DFT results

Compound & Symmetry & System & Method & Result \\
\hline
Y$_{2}$ScN$_{3}$ & P$\bar{3}$m1 & (11$\bar{2}$0) face, 6.7 Å thick layer & HSE06 & avg. NN distance r$_{NN}$ 2.144 angstrom; separation of the film's two opposite outermost atomic planes 5.020 angstrom; smallest interatomic separation 2.049 angstrom \\
CrMnRuSb & F$\bar{4}$3m & (110) face, 4.3 Å thick layer & PBEsol & avg. NN distance r$_{NN}$ 2.622 angstrom; separation of the film's two opposite outermost atomic planes 2.986 angstrom; smallest interatomic separation 2.572 angstrom \\
MgCdSSe & Pmn21 & (100) surface, 8.3 Å film & HSE06 & avg. NN distance r$_{NN}$ 2.462 angstrom; separation of the film's two opposite outermost atomic planes 6.938 angstrom; smallest interatomic separation 2.364 angstrom \\
Pd$_{3}$NiSe$_{8}$ & C2/m & 2D form, 1L nanosheet & r²SCAN+D3(BJ) & avg. NN distance r$_{NN}$ 2.431 angstrom; vertical distance between the top and bottom atoms 2.716 angstrom; cell parameter a 7.244 angstrom \\
BeHg$_{3}$S$_{4}$ & I$\bar{4}$2m & (100) face, 8.4 Å thick layer & HSE06 & avg. NN distance r$_{NN}$ 2.229 angstrom; separation of the film's two opposite outermost atomic planes 8.772 angstrom; smallest interatomic separation 2.037 angstrom \\
Pb$_{3}$Sn$_{2}$S$_{3}$Se$_{2}$ & I4mm & (110) face, 5.9 Å thick layer & HSE06 & avg. NN distance r$_{NN}$ 2.658 angstrom; separation of the film's two opposite outermost atomic planes 2.940 angstrom; smallest interatomic separation 2.550 angstrom \\
CaLa$_{2}$Zn & P4mm & (110) face, 10.3 Å thick layer & r2SCAN & avg. NN distance r$_{NN}$ 3.129 angstrom; separation of the film's two opposite outermost atomic planes 7.893 angstrom; smallest interatomic separation 3.052 angstrom \\
NaLi$_{2}$AgI$_{4}$ & I$\bar{4}$2m & (100) face, 6.6 Å thick layer & PBEsol & avg. NN distance r$_{NN}$ 2.713 angstrom; separation of the film's two opposite outermost atomic planes 6.444 angstrom; smallest interatomic separation 2.607 angstrom \\
Pb$_{3}$Sn$_{2}$S$_{2}$Se$_{3}$ & R3m & (11$\bar{2}$0) face, 8.4 Å thick layer & HSE06 & avg. NN distance r$_{NN}$ 2.726 angstrom; separation of the film's two opposite outermost atomic planes 6.835 angstrom; smallest interatomic separation 2.633 angstrom \\
MgMn$_{2}$O$_{8}$ & P$\bar{3}$m1 & 2D form, 2-layer stack & r²SCAN+D3(BJ) & avg. NN distance r$_{NN}$ 1.628 angstrom; vertical distance between the top and bottom atoms 12.32 angstrom; average layer-to-layer distance 5.770 angstrom \\
AuSn$_{5}$P$_{4}$ & I4/mmm & (100) face, 5.9 Å thick layer & PBEsol & avg. NN distance r$_{NN}$ 2.706 angstrom; smallest interatomic separation 2.678 angstrom \\
La2Pd2Sn & P4/mbm & (100) surface, 7.8 Å film & r2SCAN & avg. NN distance r$_{NN}$ 2.870 angstrom; separation of the film's two opposite outermost atomic planes 6.329 angstrom; smallest interatomic separation 2.762 angstrom \\
Hg$_{3}$S$_{2}$Te & Cc & (010) face, 6.5 Å thick layer & r2SCAN & avg. NN distance r$_{NN}$ 2.565 angstrom; separation of the film's two opposite outermost atomic planes 5.140 angstrom; smallest interatomic separation 2.507 angstrom \\
Mg$_{4}$La$_{3}$ & I4/mmm & (001) face, 16.5 Å thick layer & r2SCAN & avg. NN distance r$_{NN}$ 3.263 angstrom; separation of the film's two opposite outermost atomic planes 13.69 angstrom; smallest interatomic separation 3.118 angstrom \\
Y3Si & Pnma & (010) surface, 4.5 Å film & r2SCAN & avg. NN distance r$_{NN}$ 2.885 angstrom; separation of the film's two opposite outermost atomic planes 3.371 angstrom; smallest interatomic separation 2.847 angstrom \\
Ta$_{2}$NbWC$_{2}$ & P3m1 & (11$\bar{2}$0) face, 4.6 Å thick layer & r2SCAN & avg. NN distance r$_{NN}$ 2.094 angstrom; separation of the film's two opposite outermost atomic planes 3.065 angstrom; smallest interatomic separation 2.034 angstrom \\
Rb$_{2}$HgO$_{2}$ & I4/mmm & (110) face, 11.6 Å thick layer & HSE06 & avg. NN distance r$_{NN}$ 2.283 angstrom; separation of the film's two opposite outermost atomic planes 8.835 angstrom; smallest interatomic separation 1.959 angstrom \\
Ti2PtNi2 & P4/mbm & (100) surface, 6.7 Å film & r2SCAN & avg. NN distance r$_{NN}$ 2.436 angstrom; separation of the film's two opposite outermost atomic planes 5.246 angstrom; smallest interatomic separation 2.340 angstrom \\
Ca$_{2}$LaY & P4mm & (110) face, 10.5 Å thick layer & r2SCAN & avg. NN distance r$_{NN}$ 3.574 angstrom; separation of the film's two opposite outermost atomic planes 8.360 angstrom; smallest interatomic separation 3.372 angstrom \\
Ta3Pt4 & - & (110) film, about 7 Å thick, with Mo for the outermost Ta & PBEsol & avg. NN distance r$_{NN}$ 2.625 angstrom; vertical distance between the top and bottom atoms 4.634 angstrom; substituent–host nearest-neighbor distance in the film 2.575 angstrom \\
C14 Mg2Lu & P63/mmc & (10-10) surface, 5.1 Å film & r2SCAN & avg. NN distance r$_{NN}$ 3.046 angstrom; separation of the film's two opposite outermost atomic planes 3.818 angstrom; smallest interatomic separation 2.866 angstrom \\
MgHf$_{2}$Ni$_{4}$Al & P$\bar{3}$m1 & (10$\bar{1}$0) face, 3.6 Å thick layer & r2SCAN & avg. NN distance r$_{NN}$ 2.398 angstrom; separation of the film's two opposite outermost atomic planes 2.142 angstrom; smallest interatomic separation 2.379 angstrom \\
GeO$_{2}$ & Cc & (010) face, 8.9 Å thick layer & r2SCAN & avg. NN distance r$_{NN}$ 1.751 angstrom; separation of the film's two opposite outermost atomic planes 6.095 angstrom; smallest interatomic separation 1.710 angstrom \\
La$_{2}$Pd$_{6}$P & - & thin (0001)-oriented layer, slab thickness of about 11 Å, indexed in the ordered cell, Pd atoms nearest the surface replaced with Ni & PBEsol & avg. NN distance r$_{NN}$ 2.386 angstrom; vertical distance between the top and bottom atoms 7.902 angstrom; substituent–host nearest-neighbor distance in the film 2.139 angstrom \\